Computed values

When the reaction [C6H6N]* + WCl5 → Cl* + [C6H6N]WCl4 at a full inhibitor layer of aniline (bound by aniline + OH* → C6H6N* + H2O; 4.5 per nm²) on amorphous Al2O3 with 7.2×10¹⁴ OH/cm² (surface cell area 1.11 nm²) is calculated with optB88-vdW//r²SCAN+rVV10 (remark: not checked against measurements; one patch of a glass that a learned potential made; the slab has a lower form), the ΔE, separated reactants → adsorbed products is -0.87 eV and the reaction energy to the fully separated products, referenced to the separated reactants is -0.60 eV.
When the reaction Si-F + H2 → Si-H + HF of one molecule with one Si-F bond in fluorinated silicate glass (SiOF) containing 7 at.% F (Si36F8O68 cell) (mean from a sample of 3 typical bonds) is calculated with r²SCAN on r²SCAN+rVV10 geometries (remark: the same calculation in r2SCAN+rVV10 missed its lab check on reaction energies; the glass is a bond-switching model), the reaction energy ΔE (from the isolated molecule and bare glass, byproduct released as gas, negative if favorable) is 1.45 eV.
When the reaction SiH2* → Si* + H2(g) (elimination from an adsorbed fragment; the group's H leaves with one of its own H atoms) bridging neighbouring atoms of two dimers in one row (Si and Si) on otherwise hydrogen-terminated Si(001) 2x1 surface (2.36 nm² supercell) is calculated with ωB97M-V//r²SCAN+rVV10 (remark: not checked against measurements), the ΔE to the non-interacting products (reaction energy) is 1.46 eV, the ΔE_rxn (adsorbed products, before desorption) is 1.43 eV and the energy cost of desorbing the gaseous product from the surface is 0.03 eV.
We ran optB88-vdW//rev-vdW-DF2 on the reaction SiICH2CHCH2* → CH2CHCH2* + SiI* on Si-terminated MnP-type RhSi(011) (axes b < a < c) (remark: not checked against measurements) and found that its surface reaction energy ΔE, each adsorbate in its own cell is 0.28 eV.
When the reaction O-H* + RuCpEt(CO)2 → O-RuEt(CO)2* + CpH (RuCpEt(CO)2 = dicarbonyl(cyclopentadienyl)(ethyl)ruthenium) on amorphous HfO2 with 6.7 OH per nm² (1.19 nm² cell) is calculated with HSE06-D3(BJ)//r²SCAN+rVV10 (remark: not checked against measurements; one patch of a glass that a learned potential made), the ΔE, separated reactants → adsorbed products is -0.34 eV, the reaction energy to the fully separated products, referenced to the separated reactants is 0.38 eV, the ΔE_rxn (separated reactants → separated products, surface annealed) is 0.12 eV and the reaction energy for desorption of the gaseous product is 0.72 eV.
We ran r²SCAN+rVV10//rev-vdW-DF2 on dissociation of adsorbed AlBr2Cl into AlBrCl* and Br* on Al-terminated Al3Ta(110) (remark: this method puts whole depositions too far uphill) and found that its surface reaction energy ΔE, each adsorbate in its own cell is 0.44 eV.
When the reaction RuCpEt(CO)2 → Ru(C5H5)(CO)2* + Et* (RuCpEt(CO)2 = dicarbonyl(cyclopentadienyl)(ethyl)ruthenium) on clean W(110) surface (surface cell area 1.13 nm²) is calculated with RPBE//r²SCAN+rVV10 (remark: not checked against measurements), the ΔE, separated reactants → adsorbed products, annealed surface is -2.52 eV.
We ran r²SCAN+rVV10//rev-vdW-DF2 on CH3CH2CH2* dissociation into CH3CH2CH* and H* on the Si-terminated C49-TiSi2(021) surface (a < c < b) (remark: not checked against measurements) and found that its surface reaction energy ΔE, each adsorbate in its own cell is 0.46 eV.